First-principles data

La$_2$NiAuN (space group P4/mmm) was studied in DFT (r2SCAN) (remark: metallic, and in good metals electrons carry most of the heat), where its Pugh's ratio B/G equals 2.97, its longitudinal wave velocity equals 4.08 km/s, its sound velocity v$_T$ (shear mode) equals 1.97 km/s, its mean sound velocity v$_m$ equals 2.21 km/s, its Debye temperature T$_D$ equals 241 K and its κ$_{ph}$,min equals 0.60 W/(m·K). Within DFT (r2SCAN), LuTc$_2$ Laves phase is found to have a volume-normalized absorption cross section of a small nanosphere in water (400–700 nm) of 12 μm²/μm³ and a volume-normalized absorption cross section of a small nanosphere in water (700–1350 nm) of 3.0 μm²/μm³. C$_{32}$H$_{22}$CuN$_8$O$_4$S$_4$ (space group P1) was studied in r²SCAN+rVV10, where its EFG tensor eigenvalue V$_{zz}$ for Cu equals 3.86 ×10²¹ V/m², its Cu-site field-gradient asymmetry parameter equals 0.40, its Cu quadrupolar coupling magnitude equals 20.5 MHz and its frequency of the uppermost Cu NQR line equals 10.5 MHz. TiCuSiAs (space group P4/nmm) was studied in DFT (r2SCAN), where its mean Bader effective charge Q$_B$ of Ti equals 1.40 e, its mean Bader effective charge Q$_B$ of Cu equals 0.11 e, its mean Bader effective charge Q$_B$ of Si equals -0.53 e and its mean Bader effective charge Q$_B$ of As equals -0.98 e.